hexagonal Nb3 Se4 (No. 176)
functional: WC
density of states within about 0.4 eV of the Fermi level: 0.470 states/eV per atom

Nb4CN3 (P-3m1), -0.8% biaxial strain in the (11-20) plane
functional: DFT-LDA
density of states within about 0.2 eV of the Fermi level: 0.299 states/eV per atom

EuNbO3 (Pm-3m)
functional: MACE-MPA-0 (machine-learned potential)
energy of formation: -2.9 eV/atom

cubic Ag3 Al1 (No. 225)
functional: MACE-MPA-0 (machine-learned potential)
shear modulus (Hill average): 16.95 GPa
Young's modulus (Hill average): 48.07 GPa
elastic constant C11: 100.5 GPa
elastic constant C12: 96.54 GPa
elastic constant C44: 47.47 GPa
Poisson's ratio (Hill average): 0.418